Computed values

- Na2O20PSi2Sr2Ti4V (P1): DFT (r2SCAN) shear elastic modulus 45 GPa, modulus of elasticity in tension 117 GPa
- intermetallic Li3Ga4 (P-4m2): DFT (r2SCAN) formation enthalpy -0.35 eV per atom